Computed values

DFT-r2SCAN run on ScZrZnAl (P4mm) finished: permittivity at 633 nm (ε1) = 2.8, permittivity at 633 nm (ε2) = 27
DFT-r2SCAN run on Y6Ru5Au (Immm) finished: permittivity at 633 nm (ε1) = -4.6, permittivity at 633 nm (ε2) = 12
DFT-r2SCAN run on RhIr2Sn4 (R-3m) finished: permittivity at 633 nm (ε1) = -2.2, permittivity at 633 nm (ε2) = 14
DFT-r2SCAN run on TiMoGe4 (C2/m) finished: permittivity at 633 nm (ε1) = 8.4, permittivity at 633 nm (ε2) = 25